formula & space group & system & functional & remark & one third of the trace of the isotropic elastic dipole tensor, Tr(P)/3 (positive if the defect expands the lattice) [eV] \\
\hline
fluorite-type CoSi2 & Fm-3m & Au on Co's site & r2SCAN & not checked against measurements & 14.6 \\
bcc Fe & Im-3m & Ag on Fe's site & RPBE & this method missed its lab check & 13.0 \\